double perovskite WNiHoNaO6 by r2SCAN+U => single-crystal elastic constant C44 74.8 GPa, single-crystal elastic constant C55 70.9 GPa, single-crystal elastic constant C66 79.9 GPa, single-crystal elastic constant C15 4.7 GPa, single-crystal elastic constant C25 -2.5 GPa, single-crystal elastic constant C35 12.1 GPa